PBE predicts that CrFePd<sub>2</sub>P<sub>2</sub> (chromium iron palladium phosphide) in #189 (keeping the CrFeNi<sub>2</sub>P<sub>2</sub> lattice) has a density of states within about 0.4 eV of the Fermi energy of 0.678 states/eV per atom, a spin polarization near the Fermi level of -19.25 % and a maximum local spin moment of 1.738 μB.